Compound, System, Theory, Remark, Energy with respect to surface-adsorbed F [eV]
subsurface interstitial F beneath the Mo/Si-terminated tetragonal MoSi₂(110) surface, "F coverage 9.3 atoms/nm² (5 per cell), most weakly bound atom at its most stable site 2.15–4.3 Å below the surface, the rest staying adsorbed", RPBE on rescaled rev-vdW-DF2 geometries, "the same calculation in rev-vdW-DF2 missed its lab check on pure metals; metastable, as a structure with a displaced host atom lies lower; reference state: metastable, as a structure with a displaced host atom lies lower", 4.78